First-principles data

Within DFT (r2SCAN), GeV4O10 (space group P42/mnm) is found to have a highest magnetic moment on any atom of 0.83 μ_B, a saturation magnetization of 0.00 T and an E(lowest non-FM order) − E(FM) of -7.5 meV per magnetic atom.